Crystal; Theory; Work of separation [J/m²]; Shortest distance across [Å]; Interface dipole [eV]
RuS₂(100) [Pa3̄] deposited on SrZrO₃(010) [Pnma]; r2SCAN+rVV10; 1.03; 2.37; 0.300
P-3m1 Pd3P2S8(0001) on P63/mmc WSe2(0001); r2SCAN+rVV10; 0.129; 3.58; -0.00174